| Compound | Method | Result |
|---|---|---|
| Se_S in free-standing puckered monolayer GeS | r²SCAN+rVV10 | thermodynamically stable charge state with the Fermi level at mid-gap 0.00 e |
| Ag_Mo point defect in suspended monolayer 2H-MoTe2 | rev-vdW-DF2 | thermodynamically stable charge state with the Fermi level at mid-gap 0.00 e |
| extra Al atom on the surface of free-standing puckered monolayer GeSe | rev-vdW-DF2 | thermodynamically stable charge state with the Fermi level at mid-gap 1 e |
| free-standing 2H-WSe2 ML with Co at one W site and an H atom adsorbed beside it | r²SCAN+rVV10 | thermodynamically stable charge state with the Fermi level at mid-gap 0.00 e |
| Cl_ads on the Se surface of free-standing monolayer 2H-MoSSe (Janus) | dielectric-dependent range-separated hybrid r²SCAN | thermodynamically stable charge state with the Fermi level at mid-gap -1 e; most positive thermodynamically stable charge 1 e; lowest thermodynamically stable charge state -1 e |
| Mg_S point defect in suspended monolayer 2H-WS2 | HSE06 hybrid DFT | thermodynamically stable charge state with the Fermi level at mid-gap 0.00 e; most positive thermodynamically stable charge 1 e; lowest thermodynamically stable charge state -1 e |